a rutile MoO<sub>2</sub>(110) slab (P4<sub>2</sub>/mnm) (thickness t = 10.4 Å) was studied in r²SCAN, where its surface energy per unit area equals 1.69 J m⁻².
Within MACE-MPA-0 (machine-learned potential), GeHgMgP<sub>4</sub>Pb (I-4) is found to have an elastic Debye temperature θ<sub>D</sub> of 206.2 K.
Within PBEsol, a neutral In vacancy (site 2 of 3) in Sr2AuIn3 (Cm) (24-atom cell) is found to have a density of electronic states g(E) within roughly 0.4 eV on either side of the Fermi level of 0.543 states/eV per atom.
Within MS0, a substitutional As impurity at the O site (As<sub>O</sub>) (site 2 of 4) in Cs<sub>2</sub>Li<sub>2</sub>O<sub>4</sub>Ti (P-1) (1 of 16 replaced) (remark: doubtful: it includes the strain energy of another functional's geometry) is found to have a substitutional energy of 5.14 eV.
an Ag<sub>6</sub>Au<sub>5</sub>Sn(001) slab (Immm) (thickness t = 6.1 Å) was studied in PBEsol, where its surface energy per unit area equals 1.19 J m⁻².
Nb<sub>3</sub>Rh (Fm-3m) was studied in r²SCAN, where its cell parameter a equals 6.442 Å, its ρ<sub>calc</sub> equals 9.481 g/cm³, its mean NN distance equals 2.790 Å and its shortest nearest-neighbor distance equals 2.790 Å.
Within EV93, the (110) surface of RhNiCuGa (F-43m) (4.1 Å film) is found to have a calculated band-gap energy of 0.00 eV.
A 2D sheet of Hf<sub>2</sub>S<sub>4</sub>Se<sub>2</sub>V (C2/m) (2-layer) was studied in optB86b-vdW, where its magnetic moment per atom equals 0.11 μB/atom.
a V<sub>4</sub>W<sub>5</sub>(001) slab (C2/m) (thickness t = 13.0 Å) was studied in r²SCAN, where its work function equals 3.50 eV.
RhMoZr6 (I4/mmm, tetragonal) was studied in PBEsol, where its E<sub>f</sub> equals -0.21 eV per atom.
Within PBEsol, a neutral Pd vacancy defect (Vac<sub>Pd</sub>) in CuInPdRh (F-43m) (periodic cell with 32 atoms) is found to have a density of electronic states g(E) within roughly 0.4 eV on either side of the Fermi level of 0.387 states/eV per atom.
Within r²SCAN+D3(BJ)-ATM+SOC, a neutral Sr vacancy (next to 3 La, 12 Pt and 1 Sr) in Sr3LaPt8 (Cm) (36-atom cell) is found to have a density of electronic states g(E) within roughly 0.4 eV on either side of the Fermi level of 0.556 states/eV per atom.
A neutral N interstitial in TaTi2C2Si (P-3m1) (48-atom cell, from the pure elements) was studied in r²SCAN, where its formation energy equals -1.05 eV.
Within r²SCAN+SOC, neutral W on the Mo site (W<sub>Mo</sub>) (next to 12 Al) in Al<sub>10</sub>Cu<sub>2</sub>Mo<sub>3</sub>W (Cmmm) (periodic cell with 32 atoms) is found to have a density of electronic states g(E) within roughly 0.4 eV on either side of the Fermi level of 0.129 states/eV per atom.
The (11-20) surface of MoCo3Si5 (P3m1) (5.7 Å film) was studied in LDA, where its density of electronic states g(E) within roughly 0.2 eV on either side of the Fermi level equals 0.597 states/eV per atom.
Within PBEsol, AgInSe<sub>3</sub>Zn (Cm) is found to have a Hill shear modulus of 18.00 GPa, an E<sub>VRH</sub> of 48.84 GPa, a Poisson's ratio (Hill) of 0.357, an aggregate compressional wave velocity V<sub>P</sub> of 3.770 km/s, a transverse elastic wave velocity in the polycrystal of 1.779 km/s and an elastic Debye temperature θ<sub>D</sub> of 202.4 K.
The (010) surface of TaNbN (P21/m) (6.2 Å film) was studied in PBEsol, where its work function equals 3.65 eV.
A substitutional Ge impurity at the Al site (Ge<sub>Al</sub>) (site 2 of 2) in AgAl<sub>4</sub>Cu<sub>15</sub> (P4/mmm) (dopant: Ge, 12.5%) was studied in PBEsol, where its density of electronic states g(E) within roughly 0.4 eV on either side of the Fermi level equals 0.284 states/eV per atom.
Within r²SCAN+SOC, a substitutional Sb impurity at the Ru site (Sb<sub>Ru</sub>) in AlN<sub>2</sub>RuTi<sub>4</sub> (P-6m2) (1 of 4 replaced) (remark: doubtful: it includes the strain energy of another functional's geometry) is found to have a substitutional energy of -0.27 eV.
A neutral Sr vacancy defect (Vac<sub>Sr</sub>) in PtRh<sub>3</sub>Sr<sub>2</sub> (R-3m) (periodic cell with 24 atoms) was studied in r²SCAN, where its average outward displacement of the defect's nearest neighbors equals -0.041 Å and its maximum atomic displacement in the host lattice equals 0.406 Å.
Within r²SCAN-L, Pb5SnS6 (P2/m) (remark: doubtful: it includes the strain energy of another functional's geometry) is found to have an E<sub>f</sub> of -0.66 eV per atom.
A substitutional Zr impurity at the Ti site (Zr<sub>Ti</sub>) (site 2 of 5) in HfN<sub>4</sub>O<sub>6</sub>Ti<sub>5</sub> (Cm) (1 of 15 replaced) was studied in optPBE-vdW (remark: doubtful: it includes the strain energy of another functional's geometry), where its substitutional energy equals -0.56 eV.
Within vdW-DF2, neutral Mo on the vanadium site (Mo<sub>V</sub>) in FeMoV<sub>2</sub> (P4/mmm) (32-atom simulation cell, with respect to the elemental phases) (remark: doubtful: it includes the strain energy of another functional's geometry) is found to have a formation energy of 1.04 eV.
Within HSE06, neutral Sn on the Zr site (Sn<sub>Zr</sub>) (6-fold site) in NiSb<sub>4</sub>SnZr<sub>10</sub> (C2) (periodic cell with 32 atoms) is found to have a density of electronic states g(E) within roughly 0.4 eV on either side of the Fermi level of 0.593 states/eV per atom.